Compound, Symmetry, Functional, Result
KGaSSe, "R3m, #160", vdW-DF2, atomic volume 25.9 Å^3/atom
HfNbTa₂Ge₂, "Cmcm, #63", HSE06, theoretical electronic band gap 0.00 eV